HSE06+D3 gives Ag2In2Se3S (space group C2) a cell volume per atom of 26.0 Å³/atom.

r2SCAN predicts that RbGeIO6 (space group P312, no. 149) has a cell volume per atom of 15.7 Å³/atom.

r2SCAN gives Ga4Hf5 (space group Pnma, no. 62) a cell volume per atom of 19.0 Å³/atom.

r2SCAN gives Be7CuAg16Ge8S32 (space group I-4, no. 82) a cell volume per atom of 19.9 Å³/atom.

r2SCAN gives Zr8Pd3In (space group P4/mmm) a cell volume per atom of 20.7 Å³/atom.

r2SCAN gives Ir4LaBaGe4 (space group P4/mmm, no. 123) a cell volume per atom of 19.9 Å³/atom.

r2SCAN predicts that SnLu3O (space group Pm-3m, no. 221) has a cell volume per atom of 20.0 Å³/atom.

optB86b-vdW predicts that palladium selenate (PdSeO4) (space group C2/c, no. 15) has a cell volume per atom of 15.0 Å³/atom.